| compound | system | functional | remark | defect segregation energy, E$_{seg}$, from the NiSi$_{2}$ bulk to the boundary (negative for attraction) [eV] |
|---|---|---|---|---|
| diffusion of the interstitial H along the coincidence interface of Si-terminated NiSi2(111) with Ti-terminated TiN(111) | matched at 7:12 surface cells, rotated by 10.9°, TiN strained by -2.8% and -2.8% | r2SCAN | this method missed its lab check; an idealized interface | -2.06 |